Simulation summary

compound, system, functional, remark, result
the reaction SiH3SiH2SiH2* → SiH3SiH2* + SiH2* on Si/Ti-terminated C54-TiSi2(131) (axes a < b < c), -, RPBE//rev-vdW-DF2, not checked against measurements; a bond is so stretched that an adsorbate may be little more than its pieces; an adsorbate has partly split, reaction energy for separately adsorbed reactants and products -0.75 eV
dissociation of adsorbed HCl into Cl* and H* on Ir(111) at a Cl precoverage of 6.8 nm⁻², 1.03 nm² surface supercell, r²SCAN+rVV10//rev-vdW-DF2, not checked against measurements; an adsorbed state may be short-lived, reaction energy for separately adsorbed reactants and products -0.94 eV
the reaction SiCl2* → SiCl* + Cl* on Rh(111), -, optB88-vdW//rev-vdW-DF2, not checked against measurements, reaction energy for separately adsorbed reactants and products -0.52 eV
dissociation of adsorbed CH₃CCHCCH into adsorbed CH₂CCHCCH and H on Mo(321), -, RPBE//rev-vdW-DF2, not checked against measurements, reaction energy for separately adsorbed reactants and products -0.12 eV
reaction Al(N(CH3)2)(CH3)* → Al(CH3)* + N(CH3)2* on W(110), -, r²SCAN+rVV10//rev-vdW-DF2, this method puts whole depositions too far uphill, reaction energy for separately adsorbed reactants and products -0.27 eV
the reaction H2* → 2 H* on Al-terminated Al3Ti(110), -, rev-vdW-DF2, not checked against measurements, reaction energy for separately adsorbed reactants and products -0.25 eV
"amorphous SiO₂ with a methylated surface, used as a model of SiOCH, having 2.8 Si-CH₃ and 1.4 OH per square nanometer", "reaction O-H* + HfCp2Cl2 → O-Hf(C5H5)Cl2* + CpH (HfCp2Cl2 = dichlorobis(cyclopentadienyl)hafnium), 1.45 nm² surface unit cell", rev-vdW-DF2//r²SCAN+rVV10, not checked against measurements; one patch of a glass that a learned potential made; the slab may have a lower form, "final-state energy with products adsorbed, relative to reactants at infinite separation -0.79 eV; energy of the separated products relative to the separated reactants -0.48 eV; E(separated products) − E(separated reactants), with the surface annealed -0.60 eV; byproduct desorption energy, E_des 0.31 eV"
clean silicon (001) surface with a 2×1 reconstruction, "reaction C2H4(g) → C2H4* (addition to dangling bonds; one C atom bonds to each site) at neighbouring atoms of two dimers in one row (bare Si and bare Si), surface cell area 2.36 nm²", HSE06-D3(BJ)//r²SCAN+rVV10, "not checked against measurements; a state with two lone dangling bonds may have a lower, spin-polarized form", reaction energy relative to the separated reactants -2.23 eV
otherwise clean Si(001)-(2×1) surface, "reaction BH2* → BH* + H* (decomposition of an adsorbed fragment; the group's H moves to a surface Si atom that is three or more bonds from its site, and its B atom bonds to a surface Si atom that is two bonds from its site) at the two atoms of one dimer (Si-BH2 and Ge-H), surface cell area 2.36 nm²", RPBE//r²SCAN+rVV10, not checked against measurements; the starting surface may have a lower form, ΔE_rxn -0.80 eV
c-[C(C(CH)(CH₃))CHCHC(CH₂)CHCH]* + O* → c-[C(C(C)(CH₃))CHCHC(CH₂)CHCH]* + OH* on Ru(10-11), -, RPBE//rev-vdW-DF2, not checked against measurements, reaction energy for separately adsorbed reactants and products 0.35 eV
amorphous Al₂O₃ surface with an OH density of 7.2 nm⁻², "reaction O-H* + MoO2Cl2 → O-MoO2Cl* + HCl at a full inhibitor layer of 1-octanethiol (bound by OctSH + OH* → C8H17S* + H2O; 4.5 per nm²), 1.11 nm² surface unit cell", rev-vdW-DF2//r²SCAN+rVV10, not checked against measurements; one patch of a glass that a learned potential made; the separated products may be too high; the slab has a lower form, energy of the separated products relative to the separated reactants 0.95 eV
amorphous Ta₂O₅ surface with an OH density of 4.7 nm⁻², "reaction [C4H9S]* + Ru(EtCp)2 → EtCp* + [C4H9S]Ru(EtCp) (Ru(EtCp)2 = bis(ethylcyclopentadienyl)ruthenium) at a full inhibitor layer of butanethiol (bound by BuSH + OH* → C4H9S* + H2O; 3.1 per nm²), 1.27 nm² surface unit cell", r²SCAN+rVV10, not checked against measurements; one patch of a glass that a learned potential made; the separated products may be too high; the slab has a lower form, energy of the separated products relative to the separated reactants 1.54 eV
"clean Si(001)-2×1, strained by +1.5% in its plane", "reaction P (second layer) + Si (top layer) → P (top layer) + Si (second layer) (direct exchange between the top two layers; the two bonded atoms swap places directly, with no adatom or vacancy to help), 2.44 nm² cell", HSE06-D3(BJ)//r²SCAN+rVV10, not checked against measurements; a bare dimer is flat rather than buckled in some state; its electronic state is in doubt; on this stretched face a flat dimer may be lower, ΔE_rxn -0.70 eV
decomposition of surface-bound CCCC to 2 surface-bound C2 fragments on aluminum/scandium-terminated Al₃Sc(111), -, optB88-vdW//rev-vdW-DF2, not checked against measurements; the surface itself rearranges, reaction energy for separately adsorbed reactants and products -0.69 eV
bond-breaking step that turns adsorbed CH₃O into adsorbed HCHO plus hydrogen adatom on N/Ti-terminated TiN(100), -, rev-vdW-DF2, not checked against measurements, reaction energy for separately adsorbed reactants and products 1.33 eV
"Ta(NH)Cl₅* → TaCl₅* + NH* on TaN(10-11) (ε phase, N-term.)", -, rev-vdW-DF2, this method puts whole depositions too far uphill, reaction energy for separately adsorbed reactants and products -1.20 eV
decomposition of adsorbed SiI₃OC(CH₃)(CHC(CH₃)(O)) to adsorbed acetylacetonate and adsorbed SiI₃ on the ruthenium/silicon-terminated (110) face of RuSi in the CsCl structure, acac: acetylacetonate, optB88-vdW//rev-vdW-DF2, "not checked against measurements; a lower, chelated state may have been missed", reaction energy for separately adsorbed reactants and products -1.06 eV
bond-breaking step that turns adsorbed CH₃CH(CH₃)NH₂ into adsorbed CH₃CH(CH₃)NH plus hydrogen adatom on Ni/Si-terminated NiSi(111), -, RPBE//rev-vdW-DF2, not checked against measurements, reaction energy for separately adsorbed reactants and products -0.33 eV
amorphous HfO₂ surface with an OH density of 6.7 nm⁻², "reaction O-H* + HfCp(NMe2)3 → O-Hf(C5H5)(NMe2)2* + HNMe2 (HfCp(NMe2)3 = (cyclopentadienyl)tris(dimethylamido)hafnium) at a full inhibitor layer of acetylacetone (enol) (bound by Hacac + OH* → C5H7O2* + H2O; 3.3 per nm²), 1.19 nm² surface unit cell", HSE06-D3(BJ)//r²SCAN+rVV10, "not checked against measurements; a surface atom is drawn up, over an unknown barrier; one patch of a glass that a learned potential made", "final-state energy with products adsorbed, relative to reactants at infinite separation 0.67 eV; energy of the separated products relative to the separated reactants 0.74 eV"
Al(C₂H₅)Br* → AlBr* + C₂H₅* on Al-terminated γ-TiAl(110), -, rev-vdW-DF2, this method puts whole depositions too far uphill, reaction energy for separately adsorbed reactants and products 0.36 eV
amorphous MoO₃ with 4.1 OH/nm² (model of the native oxide on Mo), "reaction O-[C3H9Si]* + Hf(NMe2)4 → O-Hf(NMe2)3* + [C3H9Si]NMe2 (Hf(NMe2)4 = tetrakis(dimethylamido)hafnium) at a full inhibitor layer of (dimethylamino)trimethylsilane (bound by SiMe3(NMe2) + H* → SiC3H9* + C2H7N; 2.7 per nm²), less one molecule per cell,, 1.46 nm² surface unit cell", optB88-vdW//r²SCAN+rVV10, "not checked against measurements; may be too low, as electrons probably enter the slab's coarsely sampled conduction band; one patch of a glass that a learned potential made", "final-state energy with products adsorbed, relative to reactants at infinite separation -0.64 eV"
otherwise clean Ge(001)-(2×1) surface, "reaction SiH2Cl* → SiH2* + Cl* (decomposition of an adsorbed fragment; the group's Cl moves to a surface Ge atom that is bonded to its site, and its Si atom bonds to a surface Ge atom that is bonded to its site) at neighbouring atoms of two dimers in one row (Ge-SiH2Cl and Ge-Cl), surface cell area 2.56 nm²", RPBE//r²SCAN+rVV10, not checked against measurements, ΔE_rxn 0.43 eV; reaction energy for forming the product at the most favourable site found 0.12 eV
reaction cyclo[C(CHCH2)CCHCHCH]* → cyclo[C(CH)CCHCHCH]* + CH2* on Si-terminated IrSi(011) (axes b < a < c), -, r²SCAN+rVV10//rev-vdW-DF2, not checked against measurements, reaction energy for separately adsorbed reactants and products 0.31 eV
SiBr₂Cl₂_ads → SiBr₂Cl_ads + Cl_ads on silicon-terminated TaSi₂(10-12), -, optB88-vdW//rev-vdW-DF2, not checked against measurements, reaction energy for separately adsorbed reactants and products -1.08 eV
reaction Cu(P(CH3)3)(acac)* + H* → Cu(P(CH3)3)* + Hacac* on Al-terminated θ-CuAl2(001), "Hacac: acetylacetone (enol), acac: acetylacetonate", r²SCAN+rVV10//rev-vdW-DF2, this method puts whole depositions too far uphill; a bond is so stretched that an adsorbate may be little more than its pieces, reaction energy for separately adsorbed reactants and products 0.16 eV
AlH(CH₃)₂I_ads → AlH(CH₃)₂_ads + I_ads on aluminum-terminated Al₃Ta(110), -, rev-vdW-DF2, this method puts whole depositions too far uphill, reaction energy for separately adsorbed reactants and products -0.37 eV
reaction AlH2(EtCp)* → AlH(EtCp)* + H* on Al/Co-terminated CoAl(110), -, optB88-vdW//rev-vdW-DF2, this method puts whole depositions too far uphill, reaction energy for separately adsorbed reactants and products 0.06 eV
reaction WOCl₄* + H* → WOCl₃* + HCl* on Si-terminated tetragonal WSi₂(112), -, RPBE//rev-vdW-DF2, this method puts whole depositions too far uphill; the surface itself rearranges, reaction energy for separately adsorbed reactants and products 0.78 eV
CH₂NH₂* dissociation to CH₂NH* and H* on Mo/Si-terminated t-MoSi₂(110), -, r²SCAN+rVV10//rev-vdW-DF2, not checked against measurements, reaction energy for separately adsorbed reactants and products -0.51 eV
formation of C₂H₄* and H* from C₂H₅* on the Mo/N-terminated β-Mo₂N(001) slab, -, RPBE//rev-vdW-DF2, not checked against measurements, reaction energy for separately adsorbed reactants and products 0.05 eV
I abstraction from adsorbed cyclo[CH(SiI)CHCHCHCH] giving adsorbed cyclo[CH(Si)CHCHCHCH] and adsorbed I on Ni-terminated δ-Ni₂Si(100) (b < a < c setting), -, r²SCAN+rVV10//rev-vdW-DF2, not checked against measurements, reaction energy for separately adsorbed reactants and products -1.03 eV